Calculated properties

With r2SCAN, we obtain for LiSc$_{3}$Rh$_{4}$ (Im$\bar{3}$m) a formation energy per atom of -0.84 eV per atom.

With r2SCAN, we obtain for Sm$_{3}$MnGaS$_{7}$ (P6$_{3}$) a formation energy per atom of -1.88 eV per atom.

With r2SCAN+rVV10, we obtain for Ga$_{4}$AlSb$_{5}$ (Imm2) a formation energy per atom of -0.21 eV per atom.

Calculations on Mg$_{3}$CdS$_{4}$ (P$\bar{4}$3m) with HSEsol yield a formation energy per atom of -1.37 eV per atom.

With r2SCAN+rVV10, we obtain for Y4Cu2AuSb8 (P-4m2) a formation energy per atom of -0.76 eV per atom.

With r2SCAN, we obtain for ScP$_{3}$O$_{9}$ (Cc) a formation energy per atom of -2.68 eV per atom.

Calculations on BaGe$_{6}$N$_{8}$ (Imm2) with r2SCAN yield a formation energy per atom of -0.36 eV per atom.

Calculations on Na$_{2}$Sr$_{3}$I$_{8}$ (C2/m) with r2SCAN yield a formation energy per atom of -1.79 eV per atom.

With r2SCAN, we obtain for Ag$_{5}$Au$_{4}$Zn$_{2}$ (P2/m) a formation energy per atom of -0.10 eV per atom.

With HSE06, we obtain for Ba3MgTa2O9 (P-3m1) a formation energy per atom of -3.12 eV per atom.

Calculations on PdPt$_{2}$Sb$_{2}$ (R$\bar{3}$m) with r2SCAN yield a formation energy per atom of -0.42 eV per atom.

With r2SCAN, we obtain for ε-Ag$_{2}$V$_{4}$O$_{11}$ a formation energy per atom of -2.12 eV per atom.